alpha-Al2O3 (space group No. 167), Cu_i–N_O center, charge +2, spin 1, about C1 symmetry, nucleus: O with 4 Al at 1.90 to 2.09 Å and 1 Cu at 1.94 Å, 1.94 Å from the atom with the most spin, mean of 2 alike / HSE06 / isotropic ¹⁷O hyperfine coupling a: -21.0 MHz / axial ¹⁷O hyperfine coupling b (A∥ = a + 2b): -12.0 MHz / net spin on the atom (in its Voronoi cell): 0.128 electrons / net s spin on the atom (in its PAW sphere): 0.006 electrons / net p spin on the atom (in its PAW sphere): 0.113 electrons
monoclinic HfO2, S_O–La_Hf center, charge 0, spin 1/2, on the O site with 3 Hf at a mean 2.08 Å, about C1 symmetry, nucleus: O with 3 Hf at 2.10 to 2.15 Å, 2.55 Å from the atom with the most spin / r²SCAN on HSE06 geometries (remark: this charge is never the stable one; in a test radical the isotropic part was over 25% off the all-electron value) / isotropic ¹⁷O hyperfine coupling a: -12.5 MHz / axial ¹⁷O hyperfine coupling b (A∥ = a + 2b): -7.64 MHz
monoclinic Ga2O3, Mg_Ga–In_Ga center, charge 0, spin 1/2, on the Ga site with 6 O at a mean 2.00 Å and the Ga site with 6 O at a mean 2.00 Å, about C1 symmetry, nucleus: O with 3 Ga at 1.85 to 1.93 Å, 2.75 Å from the atom with the most spin / HSE06 / isotropic ¹⁷O hyperfine coupling a: -5.37 MHz / axial ¹⁷O hyperfine coupling b (A∥ = a + 2b): -6.01 MHz / quadrupole coupling eQVzz/h of ¹⁷O: 6.58 MHz / field-gradient asymmetry η: 0.13 / net spin on the atom (in its Voronoi cell): 0.031 electrons / net s spin on the atom (in its PAW sphere): 0.001 electrons
monoclinic ZrO2, Y_Zr–F_O center, charge +1, spin 1/2, on the O site with 3 Zr at a mean 2.09 Å, about C1 symmetry, nucleus: O with 3 Zr at 2.05 to 2.18 Å, 2.82 Å from the atom with the most spin / r²SCAN on HSE06 geometries (remark: in a test radical the isotropic part was over 25% off the all-electron value) / isotropic ¹⁷O hyperfine coupling a: -10.2 MHz / axial ¹⁷O hyperfine coupling b (A∥ = a + 2b): -9.88 MHz
cubic Y2O3, Hf_Y–F_O center, charge -1, spin 1/2, on the Y site with 6 O at a mean 2.28 Å, about C1 symmetry, nucleus: O with 4 Y at 2.22 to 2.30 Å, 4.07 Å from the atom with the most spin / r²SCAN on HSE06 geometries (remark: in a test radical the isotropic part was over 25% off the all-electron value) / isotropic ¹⁷O hyperfine coupling a: -19.4 MHz / axial ¹⁷O hyperfine coupling b (A∥ = a + 2b): -4.16 MHz